Calculated properties

## Sr2InGe (space group Amm2)
DFT-r2SCAN results
magnitude of e²qQ/h at the Ge site: 22.6 MHz
max. NQR freq. (Ge): 3.60 MHz

## Hf2Ni9Ga (space group P4/mmm)
DFT-r2SCAN results
magnitude of e²qQ/h at the Ga site: 1.04 MHz
max. NQR freq. (Ga): 0.518 MHz

## CrAl (space group P4/nmm)
DFT-r2SCAN results
magnitude of e²qQ/h at the Al site: 1.98 MHz
max. NQR freq. (Al): 0.594 MHz

## Sc8PdCu2 (space group C2/m)
DFT-r2SCAN results
magnitude of e²qQ/h at the Cu site: 21.7 MHz
max. NQR freq. (Cu): 11.3 MHz

## Zr3RuZn2 (space group P-3m1)
DFT-r2SCAN results
magnitude of e²qQ/h at the Zn site: 0.180 MHz
max. NQR freq. (Zn): 0.054 MHz

## CaLaMg4Ir2 (space group Amm2)
DFT-r2SCAN results
magnitude of e²qQ/h at the La site: 41.8 MHz
max. NQR freq. (La): 8.86 MHz

## Rb2Li2HfSe4 (space group C2/m)
r2SCAN+rVV10 results
magnitude of e²qQ/h at the Li site: 0.032 MHz
max. NQR freq. (Li): 0.017 MHz
zz component of the Hf electric-field-gradient tensor in its principal axis system: -11.2 ×10²¹ V/m²
electric field gradient asymmetry η at the hafnium nucleus: 0.40
magnitude of e²qQ/h at the Hf site: 911 MHz
max. NQR freq. (Hf): 192 MHz

## Ni2TiSn (space group P63/mmc)
DFT-r2SCAN results
magnitude of e²qQ/h at the Ti site: 22.5 MHz
max. NQR freq. (Ti): 4.83 MHz
zz component of the Sn electric-field-gradient tensor in its principal axis system: 22.0 ×10²¹ V/m²
electric field gradient asymmetry η at the tin nucleus: 0.00

## FeSnIrO6 (space group P-31c)
r2SCAN+U results
magnitude of e²qQ/h at the O site: 5.36 MHz
max. NQR freq. (O): 1.54 MHz

## K2CrHf2Se6 (space group C2/m)
r2SCAN+rVV10 results
magnitude of e²qQ/h at the Cr site: 25.4 MHz
max. NQR freq. (Cr): 12.9 MHz
zz component of the Hf electric-field-gradient tensor in its principal axis system: -5.97 ×10²¹ V/m²
electric field gradient asymmetry η at the hafnium nucleus: 0.45
magnitude of e²qQ/h at the Hf site: 486 MHz
max. NQR freq. (Hf): 102 MHz

## C14H32B2MnO18 (space group P-1)
r2SCAN+rVV10 results
magnitude of e²qQ/h at the B site: 3.01 MHz
max. NQR freq. (B): 1.56 MHz

## CaMgIn2 (space group P4/mmm)
DFT-r2SCAN results
magnitude of e²qQ/h at the Mg site: 0.698 MHz
max. NQR freq. (Mg): 0.209 MHz
zz component of the In electric-field-gradient tensor in its principal axis system: -4.47 ×10²¹ V/m²
electric field gradient asymmetry η at the indium nucleus: 0.00
magnitude of e²qQ/h at the In site: 83.5 MHz
max. NQR freq. (In): 13.9 MHz